{"compound": "W3GeSi5", "space_group": "Fmm2", "method": "SevenNet-l3i5 (machine-learned potential)", "lowest zone-center optical phonon frequency (negative if imaginary) [cm^-1]": 67.45}
{"compound": "magnesium zinc selenide MgZnSe2", "space_group": "P63mc, hexagonal", "method": "AM05", "lowest zone-center optical phonon frequency (negative if imaginary) [cm^-1]": 32.29}
{"compound": "BGaP2", "space_group": "R3m, rhombohedral", "method": "LDA", "lowest zone-center optical phonon frequency (negative if imaginary) [cm^-1]": 125.4}
{"compound": "iron nickel boride Fe3NiB2", "space_group": "Fmm2, orthorhombic", "method": "PET-OMat-S (machine-learned potential)", "lowest zone-center optical phonon frequency (negative if imaginary) [cm^-1]": 91.65}
{"compound": "IrPtSi2", "space_group": "Pmc21", "method": "PBE", "lowest zone-center optical phonon frequency (negative if imaginary) [cm^-1]": 57.02}
{"compound": "GeSb2Se2Te2", "space_group": "R3m, rhombohedral", "method": "rVV10", "lowest zone-center optical phonon frequency (negative if imaginary) [cm^-1]": 37.67}
{"compound": "Fe-Pt-Ni compound Fe2PtNi", "space_group": "Pmmm, orthorhombic", "method": "PBE", "lowest zone-center optical phonon frequency (negative if imaginary) [cm^-1]": 115.7}
{"compound": "cadmium tin telluride CdSnTe3", "space_group": "R3m, rhombohedral", "method": "PET-OMat-S (machine-learned potential)", "lowest zone-center optical phonon frequency (negative if imaginary) [cm^-1]": 27.31}
{"compound": "Ru-Cu-Al compound RuCu2Al6", "space_group": "P-3m1, trigonal", "method": "PET-MAD-S 1.6 (machine-learned potential)", "lowest zone-center optical phonon frequency (negative if imaginary) [cm^-1]": 90.93}
{"compound": "yttrium scandium nitride YSc5N6", "space_group": "C2/m, monoclinic", "method": "PET-OMAD-S (machine-learned potential)", "lowest zone-center optical phonon frequency (negative if imaginary) [cm^-1]": 190.9}
{"compound": "strontium copper iron oxide SrCuFeO3", "space_group": "Amm2, orthorhombic", "method": "MACE-MPA-0 (machine-learned potential)", "lowest zone-center optical phonon frequency (negative if imaginary) [cm^-1]": 79.66}
{"compound": "NaBiF4", "space_group": "R-3m", "method": "PBE", "lowest zone-center optical phonon frequency (negative if imaginary) [cm^-1]": 77.08, "average ε∞": 2.703}
{"compound": "MoSeTe", "space_group": "R3m, rhombohedral", "method": "PBE+D3(BJ)", "lowest zone-center optical phonon frequency (negative if imaginary) [cm^-1]": 139.4}
{"compound": "Li2ScBiS4", "space_group": "C2/m", "method": "PBE", "lowest zone-center optical phonon frequency (negative if imaginary) [cm^-1]": 73.35}
{"compound": "tantalum niobium silicide TaNbSi", "space_group": "P3m1, trigonal", "method": "PBE", "lowest zone-center optical phonon frequency (negative if imaginary) [cm^-1]": 131.4}
{"compound": "Ge3SiSn2", "space_group": "Cm, monoclinic", "method": "PBE", "lowest zone-center optical phonon frequency (negative if imaginary) [cm^-1]": 59.41}
{"compound": "indium gallium antimonide In4GaSb5", "space_group": "I-4m2, tetragonal", "method": "MACE-MPA-0 (machine-learned potential)", "lowest zone-center optical phonon frequency (negative if imaginary) [cm^-1]": 36.78}
{"compound": "CdSeSnTe", "space_group": "R3m, rhombohedral", "method": "PET-MAD-S 1.6 (machine-learned potential)", "lowest zone-center optical phonon frequency (negative if imaginary) [cm^-1]": 55.41}
{"compound": "Ag-Cu-Al compound AgCuAl2", "space_group": "Imm2, orthorhombic", "method": "EAM (force field)", "remark": "doubtful: it relaxed to a cell whose proportions differ from the given one's by over 8%", "lowest zone-center optical phonon frequency (negative if imaginary) [cm^-1]": 99.67}
{"compound": "As3Ga2In3P2", "space_group": "R3m, rhombohedral", "method": "PBE", "lowest zone-center optical phonon frequency (negative if imaginary) [cm^-1]": 34.62}
{"compound": "HgSeTe2Zn2", "space_group": "P3m1, trigonal", "method": "Stillinger-Weber (force field)", "lowest zone-center optical phonon frequency (negative if imaginary) [cm^-1]": 41.12}
{"compound": "magnesium tin oxide MgSn3O4", "space_group": "Amm2, orthorhombic", "method": "MACE-MPA-0+D3(BJ) (machine-learned potential)", "lowest zone-center optical phonon frequency (negative if imaginary) [cm^-1]": 54.57}
{"compound": "Ge2SSe", "space_group": "P21/m", "method": "LDA", "lowest zone-center optical phonon frequency (negative if imaginary) [cm^-1]": 46.19}
{"compound": "lithium indium oxide LiInO2", "space_group": "R-3m, rhombohedral", "method": "PBEsol", "lowest zone-center optical phonon frequency (negative if imaginary) [cm^-1]": 112.5, "average ε∞": 4.153, "n∞ (orientational average)": 2.038, "linear birefringence (e-ray index minus o-ray index)": -0.179}
{"compound": "Ga2AlPAs2", "space_group": "P3m1", "method": "PBEsol", "lowest zone-center optical phonon frequency (negative if imaginary) [cm^-1]": 59.65}
{"compound": "tantalum tungsten molybdenum silicide TaWMoSi6", "space_group": "Fmm2, orthorhombic", "method": "PET-MAD-S 1.6 (machine-learned potential)", "lowest zone-center optical phonon frequency (negative if imaginary) [cm^-1]": 138.8}
{"compound": "SeTe4Zn5", "space_group": "R3m, rhombohedral", "method": "Stillinger-Weber (force field)", "lowest zone-center optical phonon frequency (negative if imaginary) [cm^-1]": 36.16}
{"compound": "Ta2WMo", "space_group": "Immm", "method": "PBEsol", "lowest zone-center optical phonon frequency (negative if imaginary) [cm^-1]": 147.0}
{"compound": "TiMoN", "space_group": "I-4m2", "method": "MACE-MPA-0 (machine-learned potential)", "lowest zone-center optical phonon frequency (negative if imaginary) [cm^-1]": 127.2}
{"compound": "Nb-W-Mo compound NbW2Mo2", "space_group": "Cm, monoclinic", "method": "SevenNet-l3i5 (machine-learned potential)", "lowest zone-center optical phonon frequency (negative if imaginary) [cm^-1]": 91.76}
{"compound": "Mn-Co-Cu-Al compound MnCoCuAl", "space_group": "P4mm, tetragonal", "method": "SevenNet-l3i5 (machine-learned potential)", "remark": "not the ground state", "lowest zone-center optical phonon frequency (negative if imaginary) [cm^-1]": 164.5}
{"compound": "As2Br2HfTi", "space_group": "Pm, monoclinic", "method": "MACE-MPA-0+D3(BJ) (machine-learned potential)", "lowest zone-center optical phonon frequency (negative if imaginary) [cm^-1]": 77.04}